{"compound": "wurtzite GaN with 2.08% of the anions replaced by P", "system": "stress-free, Ga48PN47 cell", "method": "LDA", "remark": "not checked against measurements", "low-frequency dielectric constant for E ⊥ c, clamped cell": 9.90, "clamped static relative permittivity along the c axis": 10.92}
{"compound": "wurtzite Al₀.₆₇Sc₀.₃₃N co-doped with Mg (2.08% of cation sites) and Si (2.08% of cation sites)", "system": "stress-free, one quasi-random Al30Sc16SiMgN48 cell", "method": "r²SCAN", "low-frequency dielectric constant for E ⊥ c, clamped cell": 9.46, "clamped static relative permittivity along the c axis": 12.89}